Computed values

Calculations on the step CH3OH* → CH3* + OH* on the (211) surface of rhodium precovered with 1.7 (EtCp) per nm² (1.78 nm² cell) with rev-vdW-DF2 (remark: not checked against measurements) yield a ΔE_rxn (species adsorbed separately) of -0.92 eV.